Simulation summary

When Mg2 O4 Si1(001) surface [Fddd] (t$_{film}$ = 5.4 Å) is calculated with HSE06 hybrid DFT, the EA is 3.0 eV. We ran PET-MAD-S 1.6 (machine-learned potential) on La8Pt2Se2Te3S [C2/m] and found that its incompressibility is 60 GPa. When ZrRhCuIn [F-43m] is calculated with DFT-LDA, the density of states within about 0.2 eV of the Fermi energy is 0.727 states/eV per atom and the Fermi-surface average of v$_{F}$ is 3.510 10⁵ m/s. We ran r2SCAN meta-GGA on Ba2 O6 Ru1 Ti1 [I4/mmm] and found that its lattice parameter a is 5.653 Å and its c lattice constant is 7.994 Å. When a Sb atom occupying a Se lattice site ($\mathrm{Sb_{Se}}$) in a sheet of I2 Mg2 Se1 (1 of 7 replaced) is calculated with r2SCAN meta-GGA, the net μ$_{spin}$ per cell is 1 Bohr magnetons and the largest on-site spin moment is 0.290 Bohr magnetons. When Nb2 Ru1 [Fmmm] is calculated with MACE-MPA-0 (machine-learned potential), the incompressibility is 227 GPa. When Pt1 Ru1 Ta2(100) surface [I4/mmm] (t$_{film}$ = 8.1 Å) is calculated with HSE06 hybrid DFT, the computed band-gap energy is 0.0 eV. When TaMo23Ir8 [I-4m2] is calculated with HSE06 hybrid DFT, the density of states within about 0.4 eV of the Fermi energy is 0.835 states/eV per atom. When a neutral Ca-on-Ba antisite (site 2 of 2) in Ba3CaF8 [I4/mmm] (24-atom cell) is calculated with HSE06 hybrid DFT, the computed widest band gap in the vicinity of the Fermi level is 8.331 eV and the computed E$_{gap}$ (HOMO-LUMO) is 8.331 eV. We ran HSE06 hybrid DFT on a Pt atom occupying a Zn lattice site ($\mathrm{Pt_{Zn}}$) in orthorhombic perovskite ZnGeO$_{3}$ (1 of 8 replaced) (remark: doubtful: it includes the strain energy of another functional's geometry) and found that its energy of substitution is 4.9 eV. When B2 Pt5 [C2/c] is calculated with HSE06 hybrid DFT (remark: doubtful: it includes the strain energy of another functional's geometry), the formation enthalpy is -0.3 eV per atom. We ran vdW-DF on Re substituting for Si (site 1 of 2) in alpha-Si3N4 [P31c] (1 in 12) and found that its net μ$_{spin}$ per cell is 1 Bohr magnetons and its largest on-site spin moment is 0.677 Bohr magnetons. We ran MACE-MPA-0 (machine-learned potential) on a neutral Ga monovacancy ($\mathrm{V_{Ga}}$) (site 1 of 2) in ordered In$_{0.5}$Ga$_{0.5}$Sb [C222] (36-atom host supercell, chemical potentials taken from the elemental phases) and found that its formation enthalpy is 0.5 eV. We ran r2SCAN meta-GGA on a neutral Ca vacancy in SrCa2Pd2 [P4/mbm] (30-atom cell, from the pure elements) and found that its formation enthalpy is 2.2 eV. We ran PET-OMAD-S (machine-learned potential) on Ca1 Sn2 Zn2(100) surface [I4/mmm] (t$_{film}$ = 4.5 Å) and found that its surface energy σ is 0.6 J/m². When Co1 Ge1 Ni3 Si3 [R3] is calculated with DFT (PBEsol), the lattice parameter a is 6.338 Å, the c lattice constant is 7.781 Å, the D$_{calc}$ is 7.211 g/cm³, the mean NN distance is 2.348 Å and the average nearest-neighbor distance around Ni (CN = 13) is 2.568 Å.